Calculated properties

Sn2Mg2GeO8 [C2] by WC -> heat of formation -2.1 eV/atom
La2NBi [P4/nmm], (100) surface, 9.5 Å film by PBEsol -> calculated min. direct gap 0.465 eV
Ru-Ir-Ni-Al compound RuIr2NiAl4 [P4mm], (110) face, d_slab = 10.5 Å by BLYP -> N(E) within ~0.2 eV of E_F 0.400 states/eV per atom
Nb-Co compound Nb2Co [I4/mcm], (101) face, d_slab = 9.6 Å by r2SCAN -> E_surf 2.7 J/m2
CsPS3 [Immm] by r2SCAN -> bulk modulus K 9 GPa
La-Pt-Pd-In compound LaPtPdIn, (10-10)-oriented slab, thickness ≈ 8 Å, Lu substituted for the outermost La by PBEsol -> work function 4.0 eV
Hg-Tl compound HgTl [Pm-3m], (110) face, d_slab = 10.6 Å by r2SCAN -> E_surf 0.3 J/m2
La4Sn2O [I4/mmm], (100) surface, 7.2 Å film by PBEsol -> work function 2.9 eV